[r2SCAN meta-GGA] Al3Gd3Ge2Pd (P-62m): heat of formation = -0.84 eV per atom
[r2SCAN+rVV10] TlSeS2 (P1): E_above_hull = 71 meV per atom, cohesive energy per atom = 2.92 eV per atom, ρ = 5.14 g/cc, energy of formation including the spin-orbit interaction = -0.080 eV per atom
[r2SCAN meta-GGA] Pd3Zn5 (Cmmm): Re εr at 633 nm wavelength = -9.6, Im(ε) at 633 nm = 9.9
[HSE06 hybrid DFT] C11H11CuNO7 (P-1): computed smallest valence-to-conduction band separation at the same k-point = 3.38 eV